DFT results

Compound & System & Method & Remark & Voronoi spin population of the atom [electrons] \\
\hline
monoclinic HfO$_2$ & pair made of Y replacing Hf and interstitial Cu, charge -1, spin 1/2, about C1 symmetry, nucleus: Hf with 7 O at 2.08 to 2.27 Å and 1 Cu at 2.70 Å, 2.7 Å from the atom with the most spin & r2SCAN on HSE06 geometries & this charge is never the stable one & 0.105 \\